## low-density amorphous structure of InGaZnO4 at 5.24 grams per cubic centimetre, O atom (bonded to 2 Ga and 1 Zn; 3.34 Å from the defect) at an O vacancy (charge 0; the missing O was bonded to 1 In and 2 Zn; nearest metals In at 1.7 Å, Zn at 1.7 Å, Zn at 2.9 Å, Ga at 3.1 Å and Ga at 3.3 Å)
DFT-r2SCAN results
remark: such values missed their lab check; a learned potential made the glass
¹⁷O C_Q: -4.15 MHz
asymmetry ηQ of the quadrupole coupling tensor: 0.58